Within r2SCAN+U, Fe6O5F7 (space group C2) is found to have an avg. Bader charge (Fe) of 1.92 e, an avg. Bader charge (O) of -1.21 e and an avg. Bader charge (F) of -0.79 e.
monoclinic TlAgSbTe₃ (space group P2₁/m, #11) was studied in r2SCAN+rVV10, where its worst-axis ρ0λ equals 81.7 ×10⁻¹⁶ Ω m².
Within r2SCAN, orthorhombic ordered Ba₀.₅Sr₀.₅Ag₂ (space group Immm, #71) is found to have a worst-axis ρ0λ of 29.9 ×10⁻¹⁶ Ω m².
tetragonal Sc₃Rh₄Ge (space group P4/mmm, #123) was studied in r2SCAN, where its shortest Rh–Ge bond length equals 2.71 angstrom and its shortest Sc–Rh bond length equals 2.71 angstrom.
double perovskite LiBa₂OsO₆ was studied in r2SCAN, where its reflectivity (450 nm) equals 31 %, its reflectivity (550 nm) equals 26 %, its reflectivity (633 nm) equals 23 % and its reflectivity (650 nm) equals 22 %.
Within r2SCAN, trigonal Li₃PrSb₂ (space group P3̄m1, #164) is found to have a cell volume per atom of 22.7 Å³/atom.
Within r2SCAN, trigonal Rb₃NaPu₂O₉ (space group P3̄m1, #164) is found to have an electron effective mass of 4.20 m₀.
monoclinic Y₆TeSe₅ (space group C2/m, #12) was studied in r2SCAN+rVV10, where its shear modulus of elasticity equals 34.9 GPa, its Young's modulus of elasticity equals 91.4 GPa, its Poisson coefficient equals 0.31, its density equals 5.95 g/cm3, its incompressibility K equals 80.5 GPa and its elastic anisotropy (universal index) equals 4.2.